First-principles data

According to RPA@r2SCAN, rhombohedral LiTi$_{2}$C in R3m has a heat of formation of -0.3 eV per atom. At the LDA level, orthorhombic Ca$_{3}$Mg$_{3}$Ge$_{2}$O$_{2}$ in Fmm2 shows a heat of formation of -1.4 eV per atom. At the PBEsol level, chalcopyrite CdSiSb$_{2}$ shows a heat of formation of 0.1 eV per atom. At the PBEsol level, triclinic HgGaAlTeSe$_{3}$ in P1 shows a heat of formation of -0.5 eV per atom. According to MACE-MPA-0 (machine-learned potential), orthorhombic CdZn$_{3}$Te$_{2}$Se$_{2}$ in Pmm2 has a heat of formation of -0.6 eV per atom. According to PET-MAD-S 1.6+D3(BJ) (machine-learned potential), tetragonal KLiAgVTe$_{4}$ in I-4 has a heat of formation of -0.6 eV per atom. According to HSE06, Rb2V2Br5Cl in Amm2 (remark: not the ground state) has a heat of formation of -1.8 eV per atom. At the SCAN+rVV10 level, MgS2O6 in R3 shows a heat of formation of -1.8 eV per atom.